DFT results

PBEsol on HSE06 geometries run on hexagonal La2O3, Sr-on-La substitution next to a F-on-O substitution (Sr_La–F_O), charge +1, spin 1/2, on the O site with 6 La at a mean 2.73 Å, about C1 symmetry, nucleus: La with 7 O at 2.31 to 2.83 Å, 2.83 Å from the atom with the most spin (remark: a lower, rearranged state exists; the isotropic part lacks core polarization) finished: isotropic ¹³⁹La hyperfine coupling a = -13.8 MHz, axial ¹³⁹La hyperfine coupling b (A∥ = a + 2b) = 1.04 MHz